DFT results

## GaInS$_{2}$ (C2/c, #15)
r²SCAN+rVV10 results
bulk over shear modulus: 2.06
longitudinal sound speed: 3.19 km/s
transverse sound speed: 1.73 km/s
mean sound speed: 1.93 km/s
Debye temperature: 200 K
minimum lattice thermal conductivity: 0.45 W/(m K)

## Pt$_{6}$Ca$_{2}$As (C2/m, #12)
r²SCAN results
volume: 18.1 Å³/atom

## Ta$_{2}$Zr$_{3}$Ge$_{3}$ (P6$_{3}$/mcm, #193)
r²SCAN results
interband ε2 (3 eV): 14
interband ε2 (5 eV): 11

## GaLa$_{2}$Se (Cmcm, #63)
r²SCAN+rVV10 results
interband ε2 (3 eV): 6.7
interband ε2 (5 eV): 8.2

## FeMn$_{5}$Ti$_{6}$ (Immm, #71)
r²SCAN results
resistivity times mean free path along worst axis: 10.6 ×10⁻¹⁶ Ω m²
spin polarisation of current: -28 %

## La$_{4}$Sb$_{2}$AsN$_{2}$ (C2/m, #12)
r²SCAN+rVV10 results
energy of formation: -1.43 eV/atom

## AgRu$_{2}$La$_{5}$ (I4/mcm, #140)
r²SCAN results
volume: 28.2 Å³/atom

## RuFeMg$_{2}$Ge$_{2}$ (Ibam, #72)
r²SCAN results
elastic constant (C44): 40.7 GPa
elastic constant (C55): 47.7 GPa
elastic constant (C66): 43.9 GPa